Compound & Case & Theory & Remark & Result \\
\hline
amorphous SiO2 with 4.1 OH per nm² & reaction O-H* + Ir(acac)3 → O-Ir(acac)2* + Hacac (Ir(acac)3 = tris(acetylacetonato)iridium) at a full inhibitor layer of (dimethylamino)trimethylsilane (bound by SiMe3(NMe2) + H* → SiC3H9* + C2H7N; 2.8 per nm²), less one molecule per cell,, 1.45 nm² cell, gas at 10 Pa & transition-state theory on ωB97M-V//r2SCAN+rVV10 & not checked against measurements; from a constrained structure, not a true saddle; one patch of a glass that a learned potential made; the slab has a lower form; the top may be a constrained point on the way into the layer; with estimated vibrations & log10 of the net rate per site in s⁻¹ at 150 °C, for this reaction in the absence of competing ones -12.7; log10 of the net rate per site in s⁻¹ at 250 °C, for this reaction in the absence of competing ones -10.0; log10 of the net rate per site in s⁻¹ at 350 °C, for this reaction in the absence of competing ones -8.2 \\
non-crystalline HfO$_2$ with an areal fluorine density of 6.7 atoms nm⁻² & reaction Ru(tmm)(CO)3 → Ru(tmm)(CO)2* + CO (Ru(tmm)(CO)3 = tricarbonyl(trimethylenemethane)ruthenium), 1.19 nm² surface unit cell & r2SCAN+rVV10 & this method missed its lab check on barriers; one patch of a glass that a learned potential made; the slab has a lower form & reaction barrier from the adsorbed state 1.71 eV; transition-state energy relative to the separated reactants 0.63 eV \\
bare TiN(100) surface & reaction Ru(EtCp)2 → C14H17Ru* + H* (by C-H scission, on the surface's metal atoms; Ru(EtCp)2 = bis(ethylcyclopentadienyl)ruthenium) at a full inhibitor layer of 1-octanethiol (bound by OctSH → C8H17S* + ½ H2; 5.6 per nm²), less one molecule per cell,, 10 Pa gas pressure, 1.78 nm² cell & transition-state theory on r2SCAN+rVV10 & not checked against measurements; from a constrained structure, not a true saddle; the reference layer relaxed to a lower form; with estimated vibrations & Arrhenius parameter E$_a$ for the rate constant from the adsorbed state at 250 °C 2.84 eV; log₁₀ of the Arrhenius prefactor for the surface reaction starting from the adsorbed state, in s⁻¹, at 250 °C 13.5; log10 of the forward rate constant from the adsorbed state (s⁻¹) at 250 °C -13.8; log10 of the probability of reaction per gas-surface collision at 250 °C -27.7 \\
clean tungsten (110) surface & reaction HfCp(OMe)3 → C8H13HfO3* + H* (by C-H scission; HfCp(OMe)3 = (cyclopentadienyl)trimethoxohafnium) at a full inhibitor layer of butanethiol (bound by BuSH → C4H9S* + ½ H2; 6.1 per nm²), 1.48 nm² surface unit cell & optB88-vdW//r2SCAN+rVV10 & not checked against measurements; from a constrained structure, not a true saddle; the inhibitors move aside, over an unknown barrier & transition-state energy relative to the separated reactants 5.49 eV; reaction barrier from the adsorbed state 6.08 eV; shift of the transition-state energy by the inhibitor, inhibited less uninhibited surface, each at its best site 7.92 eV \\
clean copper (111) surface & reaction [C5H4N]* + Ru(chd)(CO)3 → [C5H4N]Ru(chd)(CO)2* + CO (Ru(chd)(CO)3 = tricarbonyl(1,3-cyclohexadiene)ruthenium) at a full inhibitor layer of pyridine (bound by pyridine → C5H4N* + ½ H2; 4.7 per nm²), less one molecule per cell,, 10 Pa gas pressure, 1.48 nm² cell & transition-state theory on r2SCAN+rVV10 & not checked against measurements; from a constrained structure, not a true saddle; with estimated vibrations & log₁₀ of the Arrhenius prefactor for the surface reaction starting from the adsorbed state, in s⁻¹, at 250 °C 14.1; log10 of the forward rate constant from the adsorbed state (s⁻¹) at 250 °C -17.8 \\
H/4H-SiC(0001) (one H on every first-layer Si) & reaction Si-H* + HfCp(NMe2)3 → Si-Hf(C5H5)(NMe2)2* + HNMe2 (HfCp(NMe2)3 = (cyclopentadienyl)tris(dimethylamido)hafnium), 10 Pa gas pressure, 0.98 nm² cell & transition-state theory on rev-vdW-DF2//r2SCAN+rVV10 & this method missed its lab check on sticking probabilities; from a constrained structure, not a true saddle; on the hexagonally stacked one of this polytype's two terraces; with estimated vibrations & log10 of the net rate per site in s⁻¹ at 150 °C, for this reaction in the absence of competing ones -19.7; log10 of the net rate per site in s⁻¹ at 250 °C, for this reaction in the absence of competing ones -16.7; log10 of the net rate per site in s⁻¹ at 350 °C, for this reaction in the absence of competing ones -14.7; log10 of the net rate per site in s⁻¹ at 450 °C, for this reaction in the absence of competing ones -13.2 \\
clean ruthenium (0001) surface & reaction C3H4F3S* → C3H3F3 + SH* at a full inhibitor layer of CF3C2H4SH (bound by CF3C2H4SH → C3H4SF3* + ½ H2; 5.7 per nm²), 1.57 nm² surface unit cell & r2SCAN+rVV10 & this method missed its lab check on layers' densities and losses & activation energy (E$_{act}$) 2.03 eV; energy of reaction to the adsorbed products 1.47 eV; ΔE$_{rxn}$ (separated products) 1.80 eV; energy cost of desorbing the volatile by-product 0.33 eV \\
amorphous Si3N4 with 4.3 F and 4.3 NH per nm² & reaction Hf(MeCp)2Me(OMe) → Hf(MeCp)2(OMe)* + Me* (opening one of the surface's Si-N bonds; Hf(MeCp)2Me(OMe) = methoxo(methyl)bis(methylcyclopentadienyl)hafnium), 1.16 nm² cell & optB88-vdW//r2SCAN+rVV10 & r2SCAN+rVV10 missed its lab check on barriers; its edge-sharing tetrahedra may be unusually reactive; one patch of a glass that a learned potential made; the saddle may be that of another motion; the slab has a lower form & reaction barrier from the adsorbed state 1.22 eV; transition-state energy relative to the separated reactants 0.01 eV \\